DFT-r2SCAN predicts that Y2MnSeS3 in R-3m (remark: doubtful: it includes the strain energy of another functional's geometry) has an excess enthalpy over a mechanical mixture of Fd-3m Y2MnS4 and Fd-3m Y2MnSe4 of 4.411 meV per atom.